First-principles data

Sc6PdAuIn4 [I4/mmm] / DFT (r2SCAN) / density: 6.736 g/cc / mean NN distance: 2.992 Å / mean bond length between the Pd site and its 8 nearest neighbours: 2.878 Å
monoclinic Ge4O2SBr2 [C2/m] / MACE-MPA-0 (machine-learned potential) (remark: without LO-TO splitting) / maximum zone-center phonon frequency (no LO-TO splitting): 482 cm⁻¹
orthorhombic HfWPt4 [Pmmm] / PET-OMat-S (machine-learned potential) / lowest zone-center optical phonon frequency (negative if imaginary): 76.66 cm⁻¹
monoclinic Ta2Nb2W4BC3 [Cm] / DFT-PBEsol / average volume per atom: 13 Å³ per atom
orthorhombic TiMoN2 [Amm2] / optB86b-vdW (remark: doubtful: it includes the strain energy of another functional's geometry) / formation energy per atom: -1.3 eV atom⁻¹
RuTiAl [I4mm] / DFT-PBEsol (remark: doubtful: it relaxed to a cell whose proportions differ from the given one's by over 8%) / net spin moment: 0.2 μB/atom
RhPtAl2 [Cmmm] / PBEsol+DMFT / largest paramagnetic-state d-shell local moment at long times: 0.041 Bohr magnetons / highest instantaneous on-site magnetic moment of the d electrons: 1.114 Bohr magnetons / effective mass enhancement: 1.039
trigonal Mo3IrRuAl3 [P3m1] / BLYP / average volume per atom: 16 Å³ per atom
Ir3Zn [Pmmm] / hybrid DFT (HSE06) / bulk modulus: 298 GPa
orthorhombic SnSi2Ge3 [Imm2] / hybrid DFT (HSE06) / average volume per atom: 24 Å³ per atom
A15 Ti3Ir [Pm-3n] / SevenNet-l3i5 (machine-learned potential) / lowest zone-center optical phonon frequency (negative if imaginary): 89.85 cm⁻¹
tetragonal Hf2WNi [P4/mmm] / SevenNet-l3i5 (machine-learned potential) / average volume per atom: 17 Å³ per atom